CaNi2In2 (C2/m), (010) surface, 11.9 Å film; HSE06; density of states within about 0.2 eV of the Fermi level: 0.497 states/eV per atom
hexagonal AuV₄SiC₂ (P-6m2), (11-20) surface, film 4.4 angstroms in thickness; PBEsol; density of states within about 0.2 eV of the Fermi level: 0.658 states/eV per atom
orthorhombic SnLa₃Sb₂ (Immm), (010) surface, film 9.7 angstroms in thickness; r2SCAN+SOC; density of states within about 0.2 eV of the Fermi level: 0.575 states/eV per atom
Ru2PtAl3 (Cmmm), (010) surface, 12.6 Å film; optPBE-vdW; density of states within about 0.2 eV of the Fermi level: 0.396 states/eV per atom